DFT results

compound & symmetry & theory & volume [A^3/atom] \\
\hline
SrAg$_{3}$Sb$_{2}$ & P$\bar{3}$m1 & r2SCAN meta-GGA & 25 \\